strontium thioaluminate (SrAl2S4) in I422; HISS (remark: without LO-TO splitting); highest-frequency Γ mode without LO–TO splitting 533 cm^-1
Li2AgAuZrS4 in I222; LDA; computed energy gap 1.4 eV
Li4PoTe in P4/mmm; optPBE-vdW; volume 24 Å³/atom
Ca2Sc6O in Fm-3m; PBEsol (remark: without LO-TO splitting); highest-frequency Γ mode without LO–TO splitting 322 cm^-1
GeBi4Te7 in P-3m1, -3% biaxial strain in the (0001) plane, other dimensions held; GFN1-xTB (tight binding); lowest zone-centre optic mode frequency (negative when imaginary) -146.6 cm^-1
trigonal barium disilicide in P-3m1, -1.5% equibiaxial strain in (11-20); WC (remark: doubtful); average Fermi velocity 5.584 10⁵ m/s
Rb3Ag3Sb2 in R-3m; PBEsol (remark: doubtful: two programs disagree under PBEsol); ν_VRH 0.303; polycrystalline P-wave velocity 2.461 km/s; speed of sound (shear waves, polycrystal) 1.307 km/s; Debye temperature from elastic constants 136.3 K
Zr2PtS4Se2 in P3m1; rVV10 (remark: doubtful: the gap is so narrow that the bands may be inverted); me* 0.56 m₀
HfZrPtTe5S in Cm; rVV10; volume 29 Å³/atom
Ba2CoZnN in P4/mmm; HSE06; bulk elastic modulus 55 GPa
In2Ga4As3Sb3 in P3m1; PBEsol; lowest zone-centre optic mode frequency (negative when imaginary) 27.08 cm^-1
K2HfF4BrCl in Cm, pressure: 3 GPa; PBEsol (remark: without LO-TO splitting); highest-frequency Γ mode without LO–TO splitting 579 cm^-1
Ba2GeO4 in I4/mmm, +2% uniaxial strain along [001]; rSCAN; computed lowest direct band-gap energy E_dir 3.375 eV
LiSnN in P63mc; HSE06; volume 15 Å³/atom
K2LaTlI6 in R3; r2SCAN; directionally averaged hole effective mass (harmonic mean) 1.799 m₀
CsRb2NbSe3Te in Cm, under uniaxial strain of +2% in the [010] direction; HISS; volume 40 Å³/atom